- rhombohedral barium gold phosphide Ba2AuP (space group R3m), Si_P, 1 in 7: GGA-PBEsol net spin moment of the cell 1 μB, largest spin moment on one atom 0.138 μB
- trigonal calcium silver sulfide CaAg2S2 (space group P-3m1), Hg_Ag, 1 in 18: optB86b-vdW net spin moment of the cell 0.924 μB, largest spin moment on one atom 0.174 μB
- monoclinic vanadium aluminum chloride VAl2Cl8 (space group C2/c), neutral native vanadium interstitial, 44-atom cell: rVV10 net spin moment of the cell 11 μB, largest spin moment on one atom 2.552 μB
- monoclinic TeBr4 (tellurium(IV) bromide) (space group C2/c), v_Br⁰ (2-fold site), 30-atom cell: r2SCAN+rVV10 net spin moment of the cell 1 μB, largest spin moment on one atom 0.311 μB
- AcTlI, neutral Tl-on-I antisite in a sheet, 24-atom cell: r2SCAN+rVV10 net spin moment of the cell 2 μB, largest spin moment on one atom 0.669 μB
- hexagonal La-Au-Bi compound LaAuBi (space group P63/mmc), v_Au⁰, 36-atom cell: r²SCAN (remark: doubtful) net spin moment of the cell 0.333 μB, largest spin moment on one atom 0.032 μB
- monoclinic indium gallium aluminum phosphide In4GaAl3P8 (space group Cm), v_In⁰ (site 3 of 3), 32-atom cell: LDA (remark: doubtful: the moment doesn't fit the electron count, so bands are partly filled on this k-mesh) net spin moment of the cell 0.551 μB, largest spin moment on one atom 0.120 μB
- InAlPSb (space group R3m), neutral P vacancy (next to 3 Al and 1 In), 32-atom cell: HSE (remark: doubtful) net spin moment of the cell 0.500 μB, largest spin moment on one atom 0.179 μB
- rhombohedral strontium indium rhodium oxide Sr3InRhO6 (space group R-3c), Ni_Rh, 1 in 4: WC net spin moment of the cell 1 μB, largest spin moment on one atom 0.769 μB
- trigonal VBr2 (vanadium dibromide) (space group P-3m1), Br_i⁰, 27-atom cell: r2SCAN+D3(BJ) (remark: not the ground state) net spin moment of the cell 26 μB, largest spin moment on one atom 2.713 μB
- monoclinic lithium vanadium fluoride LiVF6 (space group C2/m), Va_F⁰ (site 1 of 2), 32-atom cell: PBEsol+U (remark: doubtful: the cell isn't fully relaxed) net spin moment of the cell 1 μB, largest spin moment on one atom 0.953 μB
- cubic CuBC4N4 (copper(I) tetracyanoborate) (space group P-43m), Cl_C, 1 in 16: LDA net spin moment of the cell 1 μB, largest spin moment on one atom 0.704 μB
- monoclinic Cd3Mg3S5Se (space group Pm), Bi_Mg (site 3 of 3), 1 in 6: LDA (remark: doubtful: the moment doesn't fit the electron count, so bands are partly filled on this k-mesh) net spin moment of the cell 0.701 μB, largest spin moment on one atom 0.205 μB
- tetragonal Na2WO4 (sodium wolframate) (space group I41/amd), Ta_W, 1 in 4: LAK net spin moment of the cell 1 μB, largest spin moment on one atom 0.211 μB
- rhombohedral perovskite lanthanum gallium oxide, P_O, 4.17% P: r²SCAN net spin moment of the cell 1 μB, largest spin moment on one atom 0.356 μB
- rhombohedral Zn3HgS3Te (space group R3m), v_S⁰ (site 1 of 3), 32-atom cell: OFR2 (remark: doubtful: the moment doesn't fit the electron count, so bands are partly filled on this k-mesh) net spin moment of the cell 1.411 μB, largest spin moment on one atom 0.104 μB
- h-lithium manganese borate, v_O⁰ (site 1 of 3), 36-atom cell: r²SCAN (remark: not the ground state) net spin moment of the cell 30 μB, largest spin moment on one atom 4.293 μB
- famatinite-type Cu3AsSe4, Co_As, 1 in 4: HSE net spin moment of the cell 2.808 μB, largest spin moment on one atom 2.363 μB
- tetragonal perovskite strontium hafnium oxide, Na_Sr, 1 in 6: r2SCAN+D3(BJ)-ATM net spin moment of the cell 0.988 μB, largest spin moment on one atom 0.092 μB
- rhombohedral magnesium zinc sulfide MgZn6S7 (space group R3m), As_S (site 7 of 7), 1 in 21: LDA (remark: doubtful: the moment doesn't fit the electron count, so bands are partly filled on this k-mesh) net spin moment of the cell 0.878 μB, largest spin moment on one atom 0.489 μB
- Ruddlesden-Popper ZrBa2O4, Na_Ba, 1 in 10: GGA-PBEsol (remark: doubtful) net spin moment of the cell 0.206 μB, largest spin moment on one atom 0.015 μB
- cubic lanthanum hafnium oxide La2Hf3O9 (space group I23), Sc_Hf, 1 in 6: GGA-PBEsol net spin moment of the cell 0.999 μB, largest spin moment on one atom 0.178 μB
- monoclinic GeSb4S7 (space group P21/m), P_S (site 6 of 7), 1 in 28: rVV10 (remark: doubtful: the moment doesn't fit the electron count, so bands are partly filled on this k-mesh) net spin moment of the cell 0.892 μB, largest spin moment on one atom 0.193 μB
- monoclinic gallium aluminum phosphide Ga5Al3P8 (space group Cm), v_P⁰ (site 5 of 8), 32-atom cell: LDA (remark: doubtful) net spin moment of the cell 0.000 μB, largest spin moment on one atom 0.000 μB